Task: estimate the DLPNO-CCSD(T)/CBS//B3LYP-D4 plus ωB97M-V/SMD solvation result for the aqueous-phase reaction of F⁻ with SiH2(OH)-SiH2OH (Si cluster model) that breaks the Si-Si bond (3 further explicit waters, etchant at 1 mol/L, associative path) (remark: this method missed its lab check; in ωB97M-V/SMD it lies below a neighboring minimum, so is no barrier from that side).
Answer: Gibbs energy ΔG of transition state 3 (hydrogen transfer step) with respect to infinitely separated reactants at 25 °C 56.1 kJ/mol

Q: What does ωB97M-V/SMD//B3LYP-D4 give for the second transition state in the aqueous cleavage of the Si-N bond of Si(NHSiH3)2F-NHSiH3 (a cluster model of silicon nitride) by F⁻ (3 further explicit waters, etchant at 1 mol/L, associative path; at this point: 2 H transfers)?
A: The WBI(Si–N_leaving) is 0.75, the IAO-derived charge of the silicon center is 1.77 e and the net atomic charge of the leaving N from IAO population analysis is -1.17 e.

Task: estimate the rev-vdW-DF2 result for CHNH2* dissociation to CNH2* + H* over the hexagonal MoSi2(10-11) surface with Si termination (remark: this method missed its lab check).
Answer: activation barrier relative to the adsorbed reactant 0.71 eV

Task: estimate the r2SCAN+rVV10//rev-vdW-DF2 result for the reaction between adsorbed H2O and one oxygen adatom to yield 2 surface-bound OH species on the Al/Ir-terminated (110) face of IrAl (remark: the same calculation in rev-vdW-DF2 missed its lab check).
Answer: E_act vs. separately adsorbed reactants 0.31 eV